In the lab, Ge (Fd-3m) shows a surface energy of 1.06 J/m² ({111} implied). Calculations on germanium (0 3 1) (P2_1, monoclinic) with r2SCAN meta-GGA yield a surface energy σ of 0.87 J/m². Calculations on the (110) surface of LiGaS2 (Pna21) with r2SCAN meta-GGA (remark: may be polar) yield a surface energy σ of 0.62 J/m². With r2SCAN+D4, we obtain for ZnGeSb2 (R3m) a magnetization M of 0.00 μB per atom. Calculations on ZrFe5Ge (Pnma) with r2SCAN meta-GGA yield an average volume per atom of 13.7 Å³/atom. Calculations on NbV2C2 (01-15) (R-3m, rhombohedral) with r2SCAN meta-GGA yield a workfunction of 4.14 eV. Calculations on HfTi2Nb6WSe16 (P-6m2, hexagonal) with r2SCAN+rVV10 yield a magnetization M of 0.00 μB per atom. Calculations on sodium nickel orthophosphate (Fdd2, orthorhombic) with HSE06 hybrid DFT yield a mean altermagnetic spin-splitting energy calculated with the HSE06 hybrid functional of 0.048 eV. With rev-vdW-DF2, we obtain for Ge2SeS (Pm, monoclinic) an enthalpy of formation of -0.27 eV atom⁻¹. With r2SCAN+rVV10, we obtain for NiScSe (P-3m1, trigonal) (remark: the magnetic order is undecided) a maximum local moment m_max of 0.55 Bohr magnetons, a μ_0M_s of 0.00 T, a Fermi-level spin polarization magnitude of 0.00 % and an energy of the lowest non-ferromagnetic order relative to the ferromagnetic state of -3 meV per magnetic atom. With r2SCAN+rVV10, we obtain for RuTaO5 (P4/nmm, tetragonal) a calculated energy band gap of 0.00 eV. With r2SCAN meta-GGA, we obtain for Mn2Fe (I4/mmm, tetragonal) a density ρ of 7.06 g/cc, a cohesive energy per atom of 3.66 eV atom⁻¹ and a DOS at E_F of 0.718 per eV per atom. Calculations on Pt2CrO7 (Pm, monoclinic) with r2SCAN+rVV10 yield an average volume per atom of 10.8 Å³/atom.